Computed values

r²SCAN gives the (0001) face of trigonal Ni7Th (space group P-3m1) a surface energy γ of 2.15 J/m^2. r²SCAN gives rhombohedral WAcN3 (space group R3m) a K_0 of 167 GPa. HSE06 gives monoclinic AcAsS (space group P2_1/m) a calculated E_g (direct) of 0.90 eV and a calculated energy gap including spin-orbit interaction of 0.86 eV. r²SCAN gives Zn28PdO30 (space group P31m) a K_0 of 145 GPa.